According to CCSD(T)//ωB97X-D3(BJ), gaseous NbOCl (name: chlorooxoniobium) (remark: not checked against measurements) has a vertical ionization energy of 7.93 eV, an adiabatic ionization energy of 7.83 eV, a vertical electron affinity of 1.50 eV, an adiabatic electron affinity of 1.71 eV and an anion vertical detachment energy of 1.86 eV. At the r2SCAN-D4//ωB97X-D3(BJ) level, gaseous InHMe (name: hydrido(methyl)indium) (remark: not checked against measurements) shows a vertical ionization energy of 7.27 eV, an adiabatic ionization energy of 6.32 eV, a vertical electron affinity of 0.74 eV, an adiabatic electron affinity of 1.21 eV and an anion vertical detachment energy of 1.43 eV. At the B2GP-PLYP-D3(BJ)//ωB97X-D3(BJ) level, gaseous SnCl2(NH2)2 (name: diamidodichlorotin) (remark: not checked against measurements) shows a vertical ionization energy of 10.34 eV, an adiabatic ionization energy of 9.27 eV, a vertical electron affinity of 0.19 eV, an adiabatic electron affinity of 1.56 eV and an anion vertical detachment energy of 2.95 eV. At the B2GP-PLYP-D3(BJ)//ωB97X-D3(BJ) level, gaseous CoCl2(PH3) (name: dichloro(phosphine)cobalt) (remark: not checked against measurements) shows a vertical ionization energy of 9.48 eV, a vertical electron affinity of 2.20 eV, an adiabatic electron affinity of 2.48 eV and an anion vertical detachment energy of 2.82 eV. At the ωB97M-V//ωB97X-D3(BJ) level, gaseous PO2H (name: hydridodioxophosphorus) (remark: not checked against measurements) shows a vertical ionization energy of 12.82 eV, an adiabatic ionization energy of 12.31 eV, an adiabatic electron affinity of 1.18 eV and an anion vertical detachment energy of 2.22 eV. At the ωB97M-V//ωB97X-D3(BJ) level, gaseous NHSiMe3 (name: trimethylsilylaminyl radical) (remark: not checked against measurements) shows a vertical ionization energy of 9.66 eV, an adiabatic ionization energy (the cation is rearranged) of 5.59 eV, a vertical electron affinity of 1.34 eV and an anion vertical detachment energy of 2.17 eV. At the B2GP-PLYP-D3(BJ)//ωB97X-D3(BJ) level, gaseous Ni(OH)(Me-amd) (name: (N,N'-dimethylacetamidinato)(hydroxo)nickel) (remark: not checked against measurements) shows a vertical ionization energy of 7.88 eV. At the B2GP-PLYP-D3(BJ)//ωB97X-D3(BJ) level, gaseous SiCl2(PMe3) (name: dichloro(trimethylphosphine)silicon) (remark: not checked against measurements) shows a vertical ionization energy of 7.72 eV, an adiabatic ionization energy of 6.98 eV, an adiabatic electron affinity of 0.14 eV and an anion vertical detachment energy of 2.09 eV.